Compound & Case & Functional & Remark & Isotropic ⁷³Ge hyperfine constant [MHz] & ⁷³Ge anisotropic hf coupling A$_{aniso}$ (A∥ = A$_{iso}$ + 2A_aniso) [MHz] \\
\hline
zinc-blende SiGe & $\mathrm{Co_{Si}}$, an ordered alloy, charge -1, spin 1, about Cs symmetry, nucleus: Ge with 3 Si at 2.39 to 2.41 Å and 1 Co at 2.41 Å, 2.41 Å from the atom with the most spin & DD-PBE0 on HSE06 geometries & rough, as it's sensitive to the k-mesh; the isotropic part lacks core polarization & 10.6 & 2.94 \\
Ge & $\mathrm{N_{Ge}}$-$\mathrm{v_{Ge}}$ associate, at the measured lattice, charge 0, spin 1/2, about Cs symmetry, nucleus: Ge with 4 Ge at 2.44 to 2.47 Å, 4.17 Å from the atom with the most spin, mean of 2 alike & HSE06 hybrid DFT & probably depends on the cell's size; sensitive to the k-mesh; rough, as it's sensitive to the k-mesh; the isotropic part lacks core polarization & -7.34 & -2.43 \\